{"compound": "ordered Si0.5Ge0.5", "space_group": "No. 194", "method": "DFT (LDA)", "longitudinal wave velocity of the polycrystalline aggregate [km/s]": 5.126, "speed of sound (shear waves, polycrystal) [km/s]": 2.580, "elastic-constant Debye temperature T_D [K]": 333.4}
{"compound": "LaMnCo", "space_group": "No. 74", "system": "under biaxial strain of +1.5% in the (001) plane", "method": "DFT-PBE", "density of states within about 0.2 eV of the Fermi energy [states/eV per atom]": 0.897, "spin polarization near the Fermi level [%]": -12.60, "largest on-site spin moment [μ_B]": 2.874, "elastic strain energy [meV atom⁻¹]": 1.929, "average in-plane stress (tensile positive) [GPa]": 1.134}
{"compound": "TiMoN", "space_group": "No. 156", "method": "SevenNet-l3i5 (machine-learned potential)", "lowest zone-center optical phonon frequency (negative if imaginary) [cm-1]": 167.5}
{"compound": "RbNaAu6S4", "space_group": "Cm", "method": "DFT-PBE", "computed bandgap [eV]": 1.06}
{"compound": "Ba2ZrTiO6", "space_group": "No. 123", "system": "+1% strain applied along the [001] axis", "method": "DFT-r2SCAN", "average lateral strain [%]": -0.228}
{"compound": "lanthanum monotelluride (LaTe)", "space_group": "No. 186", "method": "AM05", "computed bandgap [eV]": 0.00, "measured": "LaTe (NaCl type, Fm-3m): band gap 0 eV (a metal, no gap)"}
{"compound": "WTi4C5", "space_group": "No. 166", "method": "DFT (LDA)", "remark": "doubtful: it includes the strain energy of another functional's geometry", "formation energy per atom [eV per atom]": -0.80}
{"compound": "β-quartz silica", "method": "DFT-r2SCAN", "remark": "doubtful", "hole effective mass m_h* harmonically averaged over directions [m_e]": 2.960}
{"compound": "PbHf2W2S6", "space_group": "No. 123", "method": "DFT-PBEsol", "V/N [Å³ per atom]": 19.2}
{"compound": "Ag2PbTe3", "space_group": "Cc", "method": "DFT-r2SCAN", "density of states within about 0.4 eV of the Fermi energy [states/eV per atom]": 0.443}
{"compound": "Pt6PbSb", "space_group": "No. 123", "system": "+1.5% strain applied along the [110] axis", "method": "RPBE+SOC", "density of states within about 0.2 eV of the Fermi energy [states/eV per atom]": 0.545}
{"compound": "HfTaTi2O8", "space_group": "No. 47", "system": "under biaxial strain of -1% in the (001) plane", "method": "DFT-PBEsol", "total magnetic moment per atom [Bohr magnetons per atom]": 0.04}
{"compound": "GeBiSb3Te7", "space_group": "P3m1", "method": "rev-vdW-DF2", "V/N [Å³ per atom]": 32.0}
{"compound": "indium suboxide (In2O)", "space_group": "No. 224", "method": "SevenNet-l3i5 (machine-learned potential)", "V/N [Å³ per atom]": 20.4}
{"compound": "Ce2CoAgIn", "space_group": "No. 26", "method": "MACE-MPA-0 (machine-learned potential)", "isotropic shear modulus μ (Hill approximation) [GPa]": 21.62, "Young's modulus (Voigt–Reuss–Hill average) [GPa]": 58.45}
{"compound": "rhombohedral bismuth ferrite", "space_group": "No. 161", "system": "under biaxial strain of +3% in the (0001) plane", "method": "DFT-PBEsol", "remark": "doubtful", "elastic strain energy [meV atom⁻¹]": 19.36}